At the r2SCAN level, Se in dilute solid solution in HfZr₄N₆ (Cmcm) shows a solution energy of Se on the N site of 1.03 eV, a N-site substitutional solution enthalpy of Se at solute saturation of 2.68 eV and a Se_N defect relaxation volume ΔV_rel of 16.0 Å3.

According to r2SCAN, Se in dilute solid solution in Zr₇N₈ (P-1) has a solution energy of Se on the N site of 1.35 eV, a N-site substitutional solution enthalpy of Se at solute saturation of 3.00 eV and a Se_N defect relaxation volume ΔV_rel of 11.9 Å3.